DFT results

Crystal	System	Method	Remark	Result
fluorosilicate glass (SiOF) with 7% F (modelled as Si36F8O68)	reaction Si-F + H2 → Si-H + HF of one molecule with one Si-F bond, at one 1.59 Å bond picked for a low transition state, with the attacked Si bonded to F at 1.59, O at 1.61, O at 1.61 and O at 1.61 Å, and the leaving F to 1 Si	rev-vdW-DF2 on r²SCAN+rVV10 geometries	barely checked against measurements; the glass is a bond-switching model; probably about 0.2 eV too low, to judge by coupled cluster on molecules	transition-state energy (relative to the free gas and the empty glass) 2.41 eV; activation barrier (from the molecule's lowest state beside the bond) 2.52 eV
amorphous InGaZnO4 with 6.9 OH per nm²	reaction [C4H9S]* + Hf(NMe2)4 → NMe2* + [C4H9S]Hf(NMe2)3 (Hf(NMe2)4 = tetrakis(dimethylamido)hafnium) at a full inhibitor layer of butanethiol (bound by BuSH + OH* → C4H9S* + H2O; 5.2 per nm²), 1.16 nm² cell	r²SCAN+rVV10	not checked against measurements; a higher saddle may lie on the way; from a constrained structure, not a true saddle; one patch of a glass that a learned potential made; the slab has a lower form	transition-state energy (relative to the separated reactants) 1.55 eV; activation barrier (from the adsorbed state) 2.27 eV